compound, space group, case, theory, remark, result
hexagonal La2O3, P-3m1, "vacancy of O, on the O site with 4 La neighbours at a mean 2.39 Å, net spin 0 μB at charge +2 and 1 μB at charge +1, in a metastable form at charge +1", r2SCAN, such energies were too low in their lab check, "vertical PL energy, conduction band electron captured by the defect at q = +2 0.20 eV; vertical electron photoionization energy of the defect in charge state +1 2.19 eV"
amorphous InGaZnO4 of low density (4.75 g/cm³), -, "In atom (bonded to 5 O; 3.66 Å from the defect) at an O vacancy holding one H (charge +1; as H on metal; the missing O was bonded to 2 In and 1 Ga; nearest metals Ga at 1.9 Å, In at 2.1 Å, In at 2.5 Å, Ga at 3.3 Å and In at 3.7 Å)", HSE06 on r2SCAN geometries, "such values missed their lab check, which had only other elements; a learned potential made the glass", ¹¹⁵In NQCC (C_Q) 108 MHz
"the aqueous conversion of [BiF2(H2O)5]⁺ (distorted pentagonal bipyramidal, singlet) to [BiF2(H2O)3]⁺ (square pyramidal, singlet)", -, balanced by liquid water, ωB97M-V/SMD//B3LYP-D4 with no outer waters, not checked against measurements, Gibbs energy change under standard-state conditions at 25 °C -3.2 kJ/mol
In-Zn-O in the amorphous phase (In:Zn at. ratio 1:2), -, "O atom (bonded to 2 In and 2 Zn; 3.68 Å from the defect) at an O vacancy (charge +2; the missing O was bonded to 1 In and 3 Zn; nearest metals Zn at 2.0 Å, Zn at 2.2 Å, In at 2.4 Å, Zn at 2.7 Å and Zn at 3.3 Å)", LAK on r2SCAN geometries, such values missed their lab check; a learned potential made the glass; includes a lasting rearrangement of the glass, ¹⁷O quadrupolar coupling constant C_Q 1.90 MHz
Sb in place of one Rh atom 1.2 Å below the Rh(110) surface, -, -, r2SCAN+rVV10 on rescaled rev-vdW-DF2 geometries, the same calculation in rev-vdW-DF2 missed its lab check on pure metals, "formation energy of substitutional Sb at the Rh site relative to SbH3(g) − 3/2 H2(g) and Rh(s) -2.68 eV; solute segregation energy (zero at the corresponding site 5.2 Å deep, negative where this site is more stable) -0.80 eV"
gas-phase dissociative ionization e⁻ + tBuOH → tBu⁺ + OH + 2 e⁻, -, parent molecule: tert-butanol, PBE0-D3(BJ)//ωB97X-D3(BJ), -, 0 K thermochemical limit for the reaction 10.57 eV
carbon-doped oxide (SiCOH) with one CH3 for every three Si (amorphous Si30C10O55H30 model), -, "one H2 molecule, most favorable site in one cell, center to nearest glass atom 2.97 Å before insertion, shortest contact after insertion 2.78 Å for H–O", r2SCAN on r2SCAN+rVV10 geometries, not checked against measurements; the glass is a bond-switching model, "dissolution energy (referenced to the free gas, negative if favorable) -0.04 eV"
[Si(C2H3O2)(OH)3](aq) + H2O ⇌ [Si(C2H3O2)(OH)4]⁻(aq) + H⁺(aq), -, "ligand, in any protonation state: acetate", PBE0-D3(BJ)/SMD//B3LYP-D4 with no outer waters and a literature proton hydration energy, the same calculation in ωB97M-V/SMD missed its lab check; the method's mean absolute error on like measurements is 4.1 log units, acid dissociation exponent at 25 °C 10.3
an O vacancy in amorphous In-Ga-Zn oxide (In:Ga:Zn = 5:1:3), -, "mean over samples, Fermi level at the conduction band minimum, against ½O2", r2SCAN, a learned potential made the glass; not checked against measurements, "E_f + E_m (lowest formation energy, long-range migration barrier), q = +2 2.74 eV"
Ta2N, P-3m1, "randomly placed O atoms on N sites, 6.1 per 100 lattice sites, or 18% of the N sites", r2SCAN on PBEsol geometries, "a cell changed shape, which a film might not allow", approximate percentage of the projected density of states at E_F on Ta atoms 93 %; approximate percentage of the projected density of states at E_F on N atoms 6 %; approximate percentage of the projected density of states at E_F on O atoms 1 %
clean p(2×2)-reconstructed Si(100) surface with asymmetric (buckled) dimers after uptake of 6.8 Br atoms/nm², -, "removal of one surface atom as SiBr2(g), 1.18 nm² surface cell", RPBE//r2SCAN+rVV10, not checked against measurements; an upper bound, "lowest-energy removal cost among the sites examined, any ligands taken off the surface 3.73 eV"
amorphous In-Ga-Zn-O (In:Ga:Zn = 1:1:4), -, "O atom (neighbours Zn at 1.94 Å (which has 4 O), Zn at 1.97 Å (4 O), Zn at 2.13 Å (4 O), In at 2.13 Å (6 O)), pristine structure from quench run 1, 1 eV line broadening, absolute energy scale set by the measured peak of ZnO", LAK with a full core hole on r2SCAN geometries, not checked against measurements; a learned potential made the glass, O K-edge absorption cross section at the 1st of 2 peaks 0.99 Mb; peak absorption cross section at the oxygen K edge (2nd peak out of 2) 0.87 Mb